Simulation summary

[r2SCAN] Y2ZnSi3 (Imm2, no. 44): crystallographic density D_x = 4.74 g/cm^3, E_hull (compound itself excluded from the hull) = -9 meV/atom, cohesive energy per atom = 4.67 eV/atom, total DOS at the Fermi energy = 0.18 per eV per atom
[r2SCAN+U] Pr2NiRhO6 (P21/c, no. 14): crystallographic density D_x = 7.37 g/cm^3, E_hull (compound itself excluded from the hull) = -25 meV/atom
[HSE06] Sm4Si2O7S3 (I41/amd): crystallographic density D_x = 5.89 g/cm^3, E_hull (compound itself excluded from the hull) = -8 meV/atom; vs observed: density = 5.89 g/cm³ (single crystal, calculated from the X-ray cell)
[r2SCAN] CoZnGa (Pmmm): crystallographic density D_x = 7.31 g/cm^3, E_hull (compound itself excluded from the hull) = 0 meV/atom, cohesive energy per atom = 3.16 eV/atom, total DOS at the Fermi energy = 0.25 per eV per atom
[r2SCAN] K2Hg3F8 (C2/m, no. 12): crystallographic density D_x = 5.51 g/cm^3, E_hull (compound itself excluded from the hull) = 33 meV/atom, cohesive energy per atom = 2.79 eV/atom
[r2SCAN+rVV10] AgCuHgSnS4 (I-4, no. 82): crystallographic density D_x = 5.69 g/cm^3, E_hull (compound itself excluded from the hull) = 15 meV/atom, cohesive energy per atom = 3.30 eV/atom
[r2SCAN] ZrPt2Cu (Pmmn): crystallographic density D_x = 14.40 g/cm^3, E_hull (compound itself excluded from the hull) = -24 meV/atom, cohesive energy per atom = 6.13 eV/atom, total DOS at the Fermi energy = 0.35 per eV per atom
[r2SCAN+U] FeO (I4/mmm, no. 139): crystallographic density D_x = 5.75 g/cm^3, E_hull (compound itself excluded from the hull) = 28 meV/atom; vs observed: FeO (wuestite, Fm-3m): density = 6 g/cm³
[r2SCAN+rVV10] SiTe (R3m, no. 160): crystallographic density D_x = 5.22 g/cm^3, E_hull (compound itself excluded from the hull) = 316 meV/atom, cohesive energy per atom = 3.43 eV/atom, total DOS at the Fermi energy = 0.03 per eV per atom
[r2SCAN+D4] hexagonal Ge2Sb2Te5: crystallographic density D_x = 6.30 g/cm^3; vs observed: density = 6.35 g/cm³ (trigonal, single crystal, X-ray density)
[r2SCAN] Ba3SrN2F2 (R3m, no. 160): crystallographic density D_x = 5.37 g/cm^3, E_hull (compound itself excluded from the hull) = 8 meV/atom, cohesive energy per atom = 4.39 eV/atom
[r2SCAN] Lu3Th (P63/mmc, no. 194): crystallographic density D_x = 10.39 g/cm^3, E_hull (compound itself excluded from the hull) = 47 meV/atom, cohesive energy per atom = 4.69 eV/atom, total DOS at the Fermi energy = 1.12 per eV per atom